DFT results

Task: estimate the DFT-PBEsol result for orthorhombic Ge<sub>3</sub>Sn [Pmn2<sub>1</sub>].
Answer: volume per atom 26 Å³ per atom